| Crystal | Symmetry | System | Functional | Remark | Result |
|---|---|---|---|---|---|
| tetragonal CoPt₆Sn | P4/mmm, no. 123 | +2% biaxial strain in the (001) plane | N12 | - | volume 15.4 Å³ per atom |
| monoclinic Cd₂Hg₂ZnSe₃S₂ | Cm, no. 8 | -1% biaxial strain in the (100) plane | Stillinger-Weber (force field) | - | volume 25.3 Å³ per atom |
| orthorhombic Sc₃ZnS | Cmcm, no. 63 | - | PBEsol | - | formation energy -0.97 eV per atom |
| orthorhombic GeH₃Br | Cmc2₁, no. 36 | - | rVV10 | without LO-TO splitting | highest zone-center phonon 2125 cm⁻¹ |